Simulation summary

compound & system & method & remark & segregation energy from a substitutional site in bulk Al3Sc (negative if bound) [eV] \\
\hline
Sc-site W at the Σ11 (113) symmetric grain boundary ([1$\bar{1}$0] tilt axis) of L12-type Al$_{3}$Sc & Sc substitutional site, 2.6 Å off the boundary plane, 1 solute/1.11 nm² & r2SCAN & not checked against measurements & -0.40 \\